Calculated properties

Ba5In2 (space group C2/c) | r2SCAN | computed band gap 0.0 eV
La2Au3Ga2 (space group Cmcm) | r2SCAN | imaginary dielectric function ε2 (interband only) at 0.5 eV 73 | imaginary dielectric function ε2 (interband only) at 0.75 eV 52 | imaginary dielectric function ε2 (interband only) at 1 eV 37 | imaginary dielectric function ε2 (interband only) at 1.25 eV 26 | imaginary dielectric function ε2 (interband only) at 1.5 eV 24 | imaginary dielectric function ε2 (interband only) at 2 eV 19
RbPbSbO4 (space group P21/m) | r2SCAN with spin–orbit coupling | energy separation of the spin-split valence bands 0.00 meV | VB spin-splitting coefficient α 0.00 eV Å | conduction-electron spin splitting 0.00 meV | conduction band spin splitting parameter αc 0.00 eV Å
Ti4Pd5Zn (space group P4/mmm) | r2SCAN | CIELAB lightness L* 77 | CIE a* 3 | CIELAB b* (+ yellow, − blue) 6 | CIELAB chroma 6
Sr3Mg7Zn4 (space group C2/m) | r2SCAN | electronic density of states at the Fermi level N(EF) 0.57 per eV per atom
CoIn2Te4 (space group I-42m) | r2SCAN+rVV10 shifted to the HSE06 gap | ordinary-ray index of refraction at a wavelength of 589 nm 3.83 | c-axis refractive index at 589 nm 4.22
C15H14O2S (space group P-1) | r2SCAN+rVV10 | ΔEf -0.1 eV atom⁻¹
KBa2AcO4 (space group P2/m) | r2SCAN shifted to the HSE06 gap | refractive index n at 39° from [100] (λ = 589 nm) 1.92 | refractive index n along [010] at λ = 589 nm 1.93 | refractive index at 589 nm at 21° to the c axis 1.96
BaSrCl4 (space group R-3m) | r2SCAN+rVV10 | mean Bader atomic volume of barium 26.0 Å3 | mean Bader atomic volume of strontium 19.0 Å3 | mean Bader atomic volume of chlorine 32.4 Å3
C7H5O2I (space group P21) | r2SCAN+rVV10 | occupation n_2p per C atom 2.7 | centroid of the occupied C 2p PDOS (E_VBM = 0) -5.47 eV | occupation n_1s per H atom 0.6 | centroid of the occupied H 1s PDOS (E_VBM = 0) -6.17 eV | occupation n_2p per O atom 4.6 | centroid of the occupied O 2p PDOS (E_VBM = 0) -4.14 eV
BaAg4Au8 (space group I4/mmm) | r2SCAN | mean imaginary part of the interband dielectric function from 800 to 2500 nm 49
Sm3DyN4 (space group Pm-3m) | r2SCAN shifted to the HSE06 gap | α_dir(589 nm) 23 per μm | ideal PCE at 0.5 μm absorber thickness (direct transitions only) 22.1 %